| crystal | symmetry | functional | unscreened free-carrier plasma energy ħω_p [eV] | minimum unscreened ħω_p over polarizations [eV] | energy of the lowest-lying plasmon [eV] | plasmonic figure of merit −ε′/ε″ at 633 nm | total solar absorptance of an opaque surface [%] | fraction of daylight transmitted by a 10-nm-thick film [%] |
|---|---|---|---|---|---|---|---|---|
| Zr$_5$Rh$_4$Zn | P4/mmm | DFT-r2SCAN | 4.87 | 3.19 | 12.03 | 0.37 | 39 | 34 |